Simulation summary

Calculations on (Mg, Sn)-codoped w-AlN with Mg on 8.33% and Sn on 8.33% of cation sites (fully relaxed, single Al40Mg4Sn4N48 SQS, single domain) with DFT (r2SCAN) (remark: the same calculation in r2SCAN+rVV10 missed its lab check) yield a piezoelectric modulus d33 of 6.3 pm/V, a piezoelectric modulus d31 of -2.6 pm/V, a piezoelectric modulus d15 of -3.1 pm/V and an effective d33,f of a film clamped by its substrate, along c of 4.72 pm/V. Calculations on the reaction C2H2* → 2 CH* on W(110) with RPBE//rev-vdW-DF2 yield an activation barrier relative to the adsorbed reactant of 1.09 eV and an Ea,app (from the gas-phase reactant) of -2.75 eV. With HSE06 ΔSCF on r2SCAN geometries, we obtain for B on Ga's site next to a vacancy of Ga in wurtzite GaN in P63mc (charge -3, atom: N with 3 Ga at 1.84 to 1.85 Å, 2.1 Å from the defect) (remark: such values missed their lab check) a binding-energy shift of the N 1s photoemission peak from its position in the defect-free material of -2.63 eV. With ωB97M-V/SMD//B3LYP-D4 with no outer waters, we obtain for the binding of the H3SiO4⁻ anion to [Mg(H2O)6]²⁺ yielding [Mg(H3SiO4)(H2O)5]⁺ + H2O in water (ligand, in any protonation state: silicate) (remark: this method missed its lab check; the method's mean absolute error on like measurements is 8.1 log units) a common logarithm of the equilibrium binding constant at 25 °C of 7.8 and a ΔG°_rxn(25 °C) of -44.6 kJ/mol. Calculations on atomic Cl adsorbed on α-cristobalite SiO2(101) with 4.9 Si-CH3 per nm² (coverage 0.61 per nm², reacted: on 1 Si, CH3 came loose from the slab, and in the surface 1 Si-C bond opened) with r2SCAN+rVV10 (remark: not checked against measurements; other products may be lower) yield a reactive adsorption energy from the gas (negative if exothermic) of -1.23 eV. Calculations on the aqueous conversion of [Hf(C2H2O3)(OH)2(H2O)3] (pentagonal bipyramidal, singlet, ligand bound by 1 alcohol O and 1 carboxyl O) to [Hf(C2H2O3)(OH)2(H2O)2] (octahedral, singlet, ligand bound by 1 alcohol O and 1 carboxyl O) (balanced by liquid water; ligand, in any protonation state: glycolate) with ωB97M-V/SMD//B3LYP-D4 with 12 explicit outer waters and a learned potential's vibrations (remark: not checked against measurements; unsure by about 10 kJ/mol) yield a standard Gibbs energy change at 25 °C of 4.0 kJ/mol. Calculations on a Ga atom (bonded to 5 O at 1.86 to 2.01 Å) in amorphous InGaZnO4 (defect-free, quenched sample 6) with DFT (r2SCAN) (remark: such values missed their lab check; a learned potential made the glass) yield a ⁷¹Ga QCC (C_Q) of 13.0 MHz and an electric field gradient asymmetry parameter of 0.57. Calculations on a Re-for-Ga substitution (Re_Ga) in beta-gallium oxide in C2/m, #12 (ground-state configuration in each charge state) with hybrid DFT (HSE06) (remark: not checked against measurements) yield a relaxation volume (charge state +3, electron reservoir at the VBM) of 6.0 Å3 and a ΔV_rel (q = +3, EF = EC) of 28.2 Å3. Calculations on H at the bcc Mo Σ5 (210)[001] symmetric tilt GB (A = 0.89 nm² per solute) with RPBE (remark: only its sign in r2SCAN was checked against measurements) yield a Rice-Wang change in cleavage work per impurity atom (negative when embrittling), impurity left in place on cleavage of -0.54 eV. Calculations on the gas-phase dissociation RuH2(CO)2 → RuH(CO)2 + H with PBE0-D3(BJ)//ωB97X-D3(BJ) (remark: not checked against measurements) yield a D_0 of 2.82 eV. With DFT (r2SCAN), we obtain for an O atom (bonded to 2 In and 2 Zn; 3.49 Å from the defect) at an O vacancy holding one H (charge +1; as H on metal; the missing O was bonded to 3 In and 1 Zn; nearest metals Zn at 1.8 Å, In at 2.2 Å, In at 2.4 Å, In at 2.6 Å and In at 3.2 Å) in a-InGaZnO (In:Ga:Zn = 2:1:2) (remark: such values missed their lab check; a learned potential made the glass) an oxygen-17 quadrupolar coupling C_Q of 3.71 MHz and an electric field gradient asymmetry parameter of 0.12. Calculations on the reaction Ir(CH2CHCH2)3* + O* → Ir(CH2CHCH2)2(CH2CHCH)* + OH* on the Ir(111) surface with harmonic transition-state theory on r2SCAN+rVV10//rev-vdW-DF2 (remark: the same calculation in rev-vdW-DF2 missed its lab check on barriers) yield a base-10 logarithm of the per-site forward rate constant in s⁻¹ at 200 °C and unit coverages of 4.9, a base-10 logarithm of the per-site forward rate constant in s⁻¹ at 300 °C and unit coverages of 6.4, a base-10 logarithm of the per-site forward rate constant in s⁻¹ at 400 °C and unit coverages of 7.4 and a base-10 logarithm of the per-site reverse rate constant in s⁻¹ at 300 °C and unit coverages of -16.7. With RPBE//r2SCAN+rVV10, we obtain for the reaction 1/2 Cl2(g) → Cl(surface) on initially clean TiN(100) after adsorption of 8.4 Cl atoms per nm² (lateral cell area of 0.71 nm²) (remark: not checked against measurements) a mean ΔE_rxn from zero up to this coverage of -1.63 eV and an interval-averaged reaction energy (coverage from 5.6/nm² to the current coverage) of -0.91 eV. Calculations on Pca2₁ HfO2 with 6.25% Y on cation sites, compensated by vacancies on 1.56% of O sites ((111) film, +2% biaxial strain, Hf30Y2O63 SQS cell, single domain, axis 1 = long axis, axis 3 ∥ P (fluorite reference)) with DFT (LDA) (remark: not checked against measurements) yield an effective thin-film piezoelectric coefficient d33,f (substrate-clamped, along the surface normal) of 0.71 pm/V. With ωB97M-V//ωB97X-D3(BJ), we obtain for the gas-phase dissociation GeF4(NHMe2)⁺ (in loosely held pieces) → GeF4⁺ + HNMe2 (remark: not checked against measurements) a fragmentation energy at 0 K of 6.76 eV. With DFT (PBEsol), we obtain for the band of the antisymmetric N-H stretch of NH2 bonded to Si (one mode per cell) at the reacting site before the step N-HfCl3* + NH3 → N-HfCl2(NH2)* + HCl (earlier: HfCl4 binds at N-H and loses Cl as HCl) on (0001) surface of β-Si3N4 bearing 6.0 NH2 and 6.0 NH per square nanometer (lateral cell size 1.5 nm²) (remark: not checked against measurements) an IR intensity per cell from the dynamic dipole normal to the surface of 2.6 km/mol. With r2SCAN+rVV10, we obtain for the etch step (*Si)SiBr3 → *SiBr + SiBr2(g) (SiBr2 leaving; once the site has reacted with 2 HBr) on mono-Br-terminated Si(100)-(2×1) (one Br bonded to each dimer atom) (lateral cell area of 1.18 nm²) (remark: includes the strain of a crowded layer) a Si-Br separation at the saddle point (bond formed in the reaction) of 2.68 Å, an interatomic Si-Br distance in the activated complex (bond cleaved by the reaction) of 2.40 Å, a r‡(Si-Si), bond cleaved in the reaction of 2.90 Å and a lower bound on the imaginary frequency of the transition state of 113 1/cm. Calculations on interstitial C (C_i) in cubic carbon in Fd-3m, #227 (charge +1, spin 1/2, about D2 symmetry, nucleus: C with 3 C at 1.28 to 1.41 Å, part of the defect and with the most spin, mean of 2 alike) with PBEsol on HSE06 geometries yield a carbon-13 contact hyperfine coupling of 19.4 MHz, a b(¹³C) (where A∥ = a + 2b) of 39.2 MHz and an atomic spin population (Voronoi partitioning) of 0.320 electrons. Calculations on one Si atom on free-standing graphene with a divacancy with rev-vdW-DF2 on r2SCAN+rVV10 geometries (remark: r2SCAN+rVV10 missed the one such barrier measured; only between two bound sites, not for getting free; partly strain, at r2SCAN+rVV10's lattice constant) yield a barrier to pass through the sheet from its deepest site of 5.01 eV. With r2SCAN+rVV10, we obtain for AlMeCl2 adsorbed on bare C54-TiSi2(001) (coverage 0.64 per nm², reacted: 2 of its Cl on 1 Ti, its Al on 2 Si and 2 Ti, its C on 1 Ti, 1 of its H on 1 Ti, inserted into a surface bond, and in the surface 2 Si-Si and 2 Si-Ti bonds opened and 1 Si-Ti and 1 Si-Si bonds formed) (remark: not checked against measurements; the thin slab distorts; counts from the monomer, though the vapour can be largely dimers; the surface is metastable, as it has a lower form; other products may be lower) a reactive adsorption energy from the gas (negative if exothermic) of -2.73 eV. With r2SCAN-D4//ωB97X-D3(BJ), we obtain for the gas-phase reaction MoO2Br2 + CH3OH → MoO2(CH3O)Br + HBr (remark: the same calculation in ωB97M-V missed its lab check on transition metals' reaction enthalpies) an enthalpy change of the reaction at 298 K of 5.5 kJ/mol. With DFT (r2SCAN), we obtain for cubic germanium in Fd-3m, #227 (constant hydrostatic P = 4 GPa, tension ∥ [100], other σij relaxed, σ and ε referenced to the state under P alone) a transverse strain along [010] at 1% tensile strain of -0.3 %, a transverse strain along [010] at 2.5% tensile strain of -0.7 %, a transverse strain along [010] at 5% tensile strain of -1.3 %, a transverse strain along [010] at 7.5% tensile strain of -1.9 %, a transverse strain along [010] at 10% tensile strain of -2.4 % and a transverse strain along [010] at 12.5% tensile strain of -2.8 %. With HSE06 (relaxed in HSE06), we obtain for interstitial H in amorphous In-Ga-Zn oxide (In:Ga:Zn = 1:2:1) (171-atom sample no. 5, Fermi level at the conduction band minimum, against ½H2) (remark: a learned potential made the glass; the activation energy is too high, to judge by measurements; the highest saddle's energy is only estimated) a sum of the lowest formation energy and the long-range migration barrier, charge +1 of 0.58 eV. With HSE06 (relaxed in HSE06), we obtain for chlorine substituting for oxygen in amorphous indium gallium oxide with In:Ga = 1:5 (site: O, original bonds: O–Ga 1.87 Å, O–Ga 1.89 Å, O–In 2.13 Å) (remark: a learned potential made the glass; not checked against measurements; one site in one model; includes a lasting rearrangement of the glass) a (-1/+1) defect level below the bottom of the conduction band of -0.32 eV.